DFT results

## As1 Cr1 O1 Si1 (Pmmn), moments alternating up-down-up-down
PBEsol+SOC results
remark: doubtful
density of states within about 0.4 eV of the Fermi energy: 0.302 states/eV per atom

## Ag1 Cd1 Y10 (Cmmm)
HSE06 results
remark: doubtful: it includes the strain energy of another functional's geometry
energy relative to the I4/mmm ordering: -0.503 meV atom⁻¹